Na23Ba6Ag (Fm-3m) / DFT (r2SCAN) / shear modulus 5 GPa / modulus of elasticity 13 GPa
ZrTiIr (I4mm, no. 107) / DFT (r2SCAN) / shear modulus 68 GPa / modulus of elasticity 181 GPa
Hf<sub>2</sub>ZrC<sub>2</sub> (R-3m, no. 166) / DFT (r2SCAN) / shear modulus 71 GPa / modulus of elasticity 186 GPa
Pd6AuZn (Fm-3m) / DFT (PBEsol) / shear modulus 56 GPa / modulus of elasticity 154 GPa
GSAG (Gd<sub>3</sub>Sc<sub>2</sub>Al<sub>3</sub>O<sub>12</sub>) / DFT (r2SCAN) / shear modulus 90 GPa / modulus of elasticity 229 GPa
SnTe<sub>5</sub> (C2, no. 5) / DFT (r2SCAN) / shear modulus 10 GPa / modulus of elasticity 26 GPa
Nb<sub>2</sub>RhGa<sub>3</sub> (P6<sub>3</sub>/mmc, no. 194) / DFT (r2SCAN) / shear modulus 90 GPa / modulus of elasticity 232 GPa
PrAsTe (Pnma, no. 62) / DFT (r2SCAN) / shear modulus 40 GPa / modulus of elasticity 100 GPa
Sr₄CoTaO₈ (No. 65) / DFT (r2SCAN) / shear modulus 84 GPa / modulus of elasticity 211 GPa
Gd3Y5O12 (R-3) / DFT (r2SCAN) / shear modulus 63 GPa / modulus of elasticity 165 GPa
NaSc4S5 (Immm) / DFT (r2SCAN) / shear modulus 57 GPa / modulus of elasticity 142 GPa
TiCrB<sub>4</sub> (P6/mmm, no. 191) / DFT (r2SCAN) / shear modulus 221 GPa / modulus of elasticity 511 GPa
RaNiO<sub>3</sub> (P6<sub>3</sub>/mmc, no. 194) / r2SCAN+U / shear modulus 34 GPa / modulus of elasticity 90 GPa
ScNiC<sub>2</sub> (P4/nmm, no. 129) / DFT (r2SCAN) / shear modulus 100 GPa / modulus of elasticity 257 GPa
Pb15TiO17 (Pmm2) / DFT (r2SCAN) / shear modulus 18 GPa / modulus of elasticity 46 GPa
Be<sub>8</sub>SnSi<sub>8</sub>Sb<sub>15</sub> (C2, no. 5) / DFT (PBEsol) / shear modulus 35 GPa / modulus of elasticity 88 GPa
MnSc<sub>2</sub>O<sub>4</sub> (Imma, no. 74) / DFT (r2SCAN) / shear modulus 56 GPa / modulus of elasticity 150 GPa
Ti<sub>2</sub>MoPb (P4/mmm, no. 123) / DFT (r2SCAN) / shear modulus 57 GPa / modulus of elasticity 149 GPa
Ta<sub>3</sub>W<sub>4</sub> (I4/mmm, no. 139) / DFT (r2SCAN) / shear modulus 113 GPa / modulus of elasticity 297 GPa
VFeAs2 (P21/m) / DFT (r2SCAN) / shear modulus 75 GPa / modulus of elasticity 178 GPa
Cu<sub>2</sub>ZnGeTe<sub>2</sub>S<sub>2</sub> (P1, no. 1) / DFT (r2SCAN) / shear modulus 31 GPa / modulus of elasticity 81 GPa
Sn<sub>2</sub>O<sub>3</sub> (R-3, no. 148) / r2SCAN+rVV10 / shear modulus 24 GPa / modulus of elasticity 59 GPa
Rb<sub>2</sub>Sn<sub>2</sub>Te<sub>3</sub> (P2<sub>1</sub>/c, no. 14) / r2SCAN+rVV10 / shear modulus 7 GPa / modulus of elasticity 17 GPa
Ca4Al2Si2O11 (C2) / DFT (r2SCAN) / shear modulus 89 GPa / modulus of elasticity 223 GPa